Computed values

Mg4VRh5 (P4/mmm)
functional: DFT (r2SCAN)
avg. Bader charge (Mg): 1.58 e
avg. Bader charge (V): 1.23 e
avg. Bader charge (Rh): -1.51 e

Ca5TiSn4(BO3)10 (P-1)
functional: r²SCAN shifted to the HSE06 gap
long-wavelength index of refraction: 1.75
ε_inf: 3.06
589 nm refractive index: 1.77
static electronic birefringence: 0.086
589 nm birefringence: 0.091
Abbe number Vd: 49